First-principles data

- tetragonal Mo<sub>5</sub>Ir<sub>4</sub>Ni (P4/mmm, #123): PBEsol (remark: without LO-TO splitting) highest optical phonon frequency at Γ 255 cm^-1
- Sc3CuZn3Si2 (P-62m): PBEsol (remark: without LO-TO splitting) highest optical phonon frequency at Γ 352 cm^-1
- orthorhombic CuSbS (Pnma, #62): PBEsol (remark: without LO-TO splitting) highest optical phonon frequency at Γ 328 cm^-1
- tetragonal ordered Hf<sub>0.5</sub>Ti<sub>1.5</sub>Pd (P4mm, #99): SevenNet-l3i5 (machine-learned potential) (remark: without LO-TO splitting) highest optical phonon frequency at Γ 245 cm^-1